{"formula": "Na7(HPO4)2(PO4)", "sg": "Pmn21", "xc": "DFT (r2SCAN)", "mass per unit volume [g/cm³]": 2.43, "formation energy with respect to competing phases [meV/atom]": 43, "energy of cohesion [eV/atom]": 4.55}
{"formula": "CaPb2Cl6", "sg": "Immm", "xc": "hybrid DFT (HSE06)", "calculated min. direct gap [eV]": 4.74}
{"formula": "NaPaKr2Cl6", "sg": "Fm-3m", "xc": "r²SCAN+rVV10", "mass per unit volume [g/cm³]": 3.43, "formation energy with respect to competing phases [meV/atom]": 20, "energy of cohesion [eV/atom]": 3.34}
{"formula": "Mg3Al2O6", "sg": "C2/m", "xc": "DFT (LDA)", "attenuation length at a wavelength of 30.4 nm from time-dependent DFT [nm]": 23.4, "attenuation length at a wavelength of 58.4 nm from time-dependent DFT [nm]": 6.9, "reflectivity at 30.4 nm (TDDFT) [%]": 0.68, "reflectivity at 58.4 nm (TDDFT) [%]": 20.8}